Computed values

cubic Hf₃ZrCN₃ (Pm-3m) was studied in DFT-r2SCAN, where its states at the Fermi level per eV per atom of its element (Hf 5d) equals 0.37, its states at the Fermi level per eV per atom of its element (Zr 4d) equals 0.54, its states at the Fermi level per eV per atom of its element (C 2p) equals 0.12 and its states at the Fermi level per eV per atom of its element (N 2p) equals 0.095.
Within DFT-r2SCAN, Ni5Pt2GaSi2 (P4/mbm) is found to have an interband ε2 (3 eV) of 10 and an interband ε2 (5 eV) of 8.0.
BaAg2GeTeSe3 (P1) was studied in r2SCAN+rVV10, where its volume equals 27.7 Å³/atom.
Within r2SCAN+U, triclinic Li₂FeIn(P₂O₇)₂ (P1) is found to have a mean spins with what they induce (Fe) of 5 μB.
SrZnF4 (I4/mcm) was studied in DFT-r2SCAN, where its distance to the next valence band equals 0.00 eV.
Within DFT-HSE06, Ti5VN3 (Cmmm) is found to have a sizes of the largest moments within atomic spheres (V) of 1.09 μB and a sizes of the largest moments within atomic spheres (Ti) of 0.15 μB.
Within DFT-r2SCAN, tetragonal Li₂Pd₅Sn (I4/mmm) is found to have a theoretical band gap of 0.00 eV.
tetragonal Sr₂RhIr₃Ga₄ (P-4m2) was studied in DFT-r2SCAN, where its volume equals 19.0 Å³/atom.
Within DFT-r2SCAN, RbLaW2O8 (C2/m) is found to have an elastic constant (C46) of 1.1 GPa.
orthorhombic CoGa₂Al (Cmcm) was studied in DFT-r2SCAN, where its shear modulus equals 59.1 GPa, its Young's modulus equals 152 GPa, its Poisson ratio equals 0.29, its density equals 6.74 g/cm³, its hydrostatic bulk modulus equals 113 GPa and its universal anisotropy index equals 1.6.
triclinic RbTl₂ZrI₈ (P-1) was studied in r2SCAN+rVV10, where its states at the Fermi level per eV per atom of its element (Tl 6s) equals 0.001, its states at the Fermi level per eV per atom of its element (Tl 6p) equals 0.004, its states at the Fermi level per eV per atom of its element (Zr 4d) equals 0.002 and its states at the Fermi level per eV per atom of its element (I 5p) equals 0.057.
Within DFT-r2SCAN, rhombohedral Ra₃Mo₂O₆N₂ (R-3m) is found to have a mean Bader charge (Ra) of 1.66 e, a mean Bader charge (Mo) of 2.43 e, a mean Bader charge (O) of -1.22 e and a mean Bader charge (N) of -1.26 e.